Simulation summary

According to ωB97X-D3(BJ), gaseous OsF2⁻ (quartet, anion of: osmium difluoride) has a distance from central Os to ligand F of 1.931 Å and a F–Os–F interatomic angle of 180 °.

At the HSE06-D3(BJ)//r2SCAN+rVV10 with a ωB97M-V cluster correction level, the etch step (*C)3SiF + HF(g) → (*C)2SiF2 + *CH (HF breaking the Si-C back bond) on (0001) face of 4H-SiC with one hydrogen atom bonded to every surface silicon atom (0.98 nm² cell) (remark: not checked against measurements; on the hexagonally stacked one of this polytype's two terraces) shows a pre-reaction adsorption energy (negative = favorable) of -0.23 eV and a reaction energy from separated reactants to product of 0.81 eV.

According to PBE0-D3(BJ)//ωB97X-D3(BJ), gaseous TiF2Cl (name: chlorodifluorotitanium) (remark: not checked against measurements) has a first adiabatic ionization energy of 9.25 eV and a vertical electron affinity of 1.03 eV.

According to RPBE//rev-vdW-DF2, Ru(CO)$_{5}$ on CsCl-type RuSi(110) terminated by both Ru and Si (remark: the same calculation in rev-vdW-DF2 missed its lab check) has an E$_{ad}$ (negative = bound) of -0.44 eV and an E$_{f}$ (vs. Ru(s), CH$_{4}$(g), H$_{2}$O(g), H$_{2}$(g)) of 9.97 eV.

According to PBEsol ΔSCF on r2SCAN geometries, an O atom (bonded to 4 Ti at 2.00 to 2.31 Å; 0.3 Å from the defect's centre; 0.3 Å into the electrode from the electrode's outer plane) at an N vacancy (in the electrode's outer plane) in a stack of metal-insulator-metal stack of monoclinic (010) HfO$_{2}$ with (001) TiN electrodes and an additional oxygen dose of 7.5 × 10¹⁴ atoms/cm² (remark: atoms' shifts narrowly missed their lab check; one small model of the interface; includes a wider rearrangement of the stack; atoms move off their sites; the shift's zero is unsure by a few tenths of an eV; includes this model's interface dipole) has a ΔBE(O 1s) vs. the defect-free m-HfO$_{2}$(010) mean at 3–5.5 Å from the metal of -0.40 eV, an O 1s binding-energy shift excluding final-state screening, referenced to the average 3 to 5.5 Å from the metal in monoclinic HfO$_{2}$(010) without the defect of 0.63 eV and a final-state binding-energy shift ΔE$_{final}$ of O 1s w.r.t. the site average in pristine m-HfO$_{2}$(010) at a distance of 3 to 5.5 Å from the metal of -1.03 eV.

According to PBEsol + a Boltzmann size-effect model, Cd3 In1 (space group Pm-3m) (averaged over orientations, single crystal with fully diffuse surfaces) (remark: not checked against measurements; its bulk resistivity comes from a calculation that missed its lab check; the lattice has imaginary phonons at 295 K in one or more functionals) has a resistivity of a 5 nm wide square wire at 295 K of 23.9 μΩ cm, a resistivity of a 10 nm wide square wire at 295 K of 15.8 μΩ cm, a resistivity of a 20 nm wide square wire at 295 K of 11.6 μΩ cm and a resistivity of a 50 nm wide square wire at 295 K of 9.26 μΩ cm.

At the r2SCAN+rVV10 level, the band of the bend of OH bonded to two Al and Hf (mixed with the symmetric Hf-O stretch of O bonded to two Al and Hf; the 2nd highest in wavenumber of 3 such; 2 modes per cell) at the reacting site after the step O-H* + O-HfCl3* → (O)2HfCl2* + HCl (earlier: HfCl4 binds at O-H and loses Cl as HCl) on hydroxylated α-Al$_{2}$O$_{3}$(0001) surface with 15.3 bridging OH groups per nm² (1.4 nm² cell) (remark: such values missed their lab check in r2SCAN+rVV10; the product may have lower forms) shows an ω$_{harm}$ (intensity-weighted mean) of 878 cm⁻¹.

At the CCSD(T)//ωB97X-D3(BJ) level, the gas-phase dissociative ionization e⁻ + MoCpMe → MoCp + CH3⁺ + 2 e⁻ (remark: not checked against measurements; some of this molecule's thresholds have a large triples correction) shows a 0 K thermochemical threshold energy of 12.96 eV.

At the BEEF-vdW on rescaled rev-vdW-DF2 geometries level, Ag-doped Cu(100) (one substitutional Ag in the topmost layer) (remark: the same calculation in rev-vdW-DF2 missed its lab check on pure metals) shows a reaction energy ΔE for host + Ag(s) → Ag-substituted host + Cu(s) of -0.13 eV and an energy of the impurity at this site relative to the same kind of site 5.4 Å deep (negative means more stable here) of -0.56 eV.

According to transition-state theory on r2SCAN+rVV10, the etch step *AlBr2 + *Br → AlBr3(g) (the Al is an adatom, and takes Br from the terrace) on RuAl(110) with 4.0 Br per nm² on the terrace (1.00 nm² cell) (remark: not checked against measurements; r2SCAN+rVV10's magnetism here may be an artefact; the products lie above the transition state) has a log10 of the rate constant for crossing the barrier (in s⁻¹) at 25 °C of 10.8, a log10 of the rate constant for crossing the barrier (in s⁻¹) at 250 °C of 11.5 and a log10 of the rate constant for crossing the barrier (in s⁻¹) at 600 °C of 11.8.

According to DFT (r2SCAN), interstitial C in monoclinic ZrO2 (space group P21/c) (charge +4, atom: O with 1 C at 1.29 Å and 3 Zr at 2.28 to 2.39 Å, 1.3 Å from the defect) has a net Bader charge on O in the ground state of -1.27 e and a change in O Bader charge relative to the perfect crystal of 0.03 e.

According to optB88-vdW//rev-vdW-DF2, the (130) surface of ZrSi2 (space group Cmcm) (outer planes as cut: Si/Zr/Si/Si at depths of 0.0/0.2/0.3/1.2 Å, axes: 3.7 × 14.8 × 3.7 Å) (remark: not checked against measurements) has a surface energy γ of 1.62 J/m².

At the DFT (r2SCAN) level, substitutional nitrogen on the oxygen site in bixbyite indium oxide (space group Ia-3) (charge 0, C1 symmetry, local vibrational mode: the only one, mainly a stretch of In-N) (remark: its lab check passed, but had no case like this; may lie within the host's longitudinal optical band) shows a harmonic vibrational wavenumber of 644 cm⁻¹ and an ω$_{harm}$ (¹⁶O → ¹⁸O at a nearby O) of 641 cm⁻¹.

At the LAK on r2SCAN geometries level, an O atom (of a hydroxyl; neighbours Zn at 1.91 Å (which has 4 O), Ga at 1.98 Å (5 O), Zn at 2.46 Å (5 O); H at 0.995 Å; 1.0 Å from the defect) at interstitial H (charge -1; as a hydroxyl; nearest metals Zn at 2.3 Å, Zn at 2.4 Å, Ga at 2.7 Å, Zn at 2.7 Å and Ga at 2.7 Å) in a-InGaZnO (In:Ga:Zn = 2:2:1) (remark: such values missed their lab check; a learned potential made the glass; the structure isn't a minimum in HSE06; metals trap two of the electrons, and in HSE06 such forms are almost never as stable as charge +1; the sign means little, as η is near 1) shows a ¹⁷O quadrupole coupling constant (C_Q) of -5.07 MHz and a quadrupolar asymmetry parameter η$_{Q}$ of 0.98.

According to a collision-limit estimate on PBE0-D3(BJ), the gas-phase reaction AlCpMe2 → AlCpMe + Me (remark: not checked against measurements) has a log10 of the upper-bound first-order rate constant (s⁻¹) in the high-pressure limit at 200 °C of -16.3, a log10 of the upper-bound first-order rate constant (s⁻¹) in the high-pressure limit at 300 °C of -10.3 and a log10 of the upper-bound first-order rate constant (s⁻¹) in the high-pressure limit at 400 °C of -6.0.

According to harmonic transition-state theory on r2SCAN+rVV10//rev-vdW-DF2, hydrogen transfer to the surface (Si$_{3}$H$_{8}$* → SiH$_{3}$SiH$_{2}$SiH$_{2}$* + H*) on Si-terminated C54-TiSi$_{2}$(111) with an initial Cl adatom density of 10.3 nm⁻² (1.36 nm² cell) (remark: the same calculation in rev-vdW-DF2 missed its lab check on clean surfaces' barriers; the layer has a lower arrangement that the search missed; the surface itself rearranges; counts from the reactant's rearranged layer; the top may be too high, as its layer is in a higher form than the reactant's; may include a further rebuilding of the surface) has a log10 of the reactive sticking coefficient at 300 °C, neglecting site blocking by the layer of -20.1.